formula & space group & theory & result \\
\hline
ZrScO & P4/nmm & DFT-HSE06 & elastic stiffness constant C$_{33}$ 166.6 GPa; elastic stiffness constant C$_{44}$ 76.55 GPa; ν (Hill average) 0.274; longitudinal sound speed in the polycrystalline material 6.418 km/s; shear sound speed (polycrystalline) 3.583 km/s; Debye temperature from elastic constants 479.6 K \\
AlGa$_{2}$BSb$_{4}$ & P3m1 & DFT-HSE06 & elastic stiffness constant C$_{33}$ 149.8 GPa; elastic stiffness constant C$_{44}$ 32.06 GPa; ν (Hill average) 0.238; Vickers hardness (empirical model) 5.838 GPa; longitudinal sound speed in the polycrystalline material 4.621 km/s; shear sound speed (polycrystalline) 2.709 km/s \\